* alpha-calcium difluoride, indium atom occupying a calcium lattice site: r2SCAN distance from the In atom to its nearest neighbour, F (charge -3) 2.56 Å, displacement of the In atom from the lattice site (charge -3) 0.65 Å